First-principles data

Crystal, Symmetry, System, Method, Result
YO2, P42/mnm, -, DFT (r2SCAN), density of states within about 0.2 eV of the Fermi level 1.773 states/eV per atom
LaYZn2Ga2, No. 164, -, HSE03, density of states within about 0.2 eV of the Fermi level 0.385 states/eV per atom
Zr2PdSi2, No. 71, uniaxially strained by +3% along [010], MS1, "density of states within about 0.2 eV of the Fermi level 0.557 states/eV per atom; energy relative to the unstrained cell 9.444 meV/atom; uniaxial stress, positive in tension 5.902 GPa"
Nb5WV4, No. 123, -, DFT (r2SCAN), density of states within about 0.2 eV of the Fermi level 1.565 states/eV per atom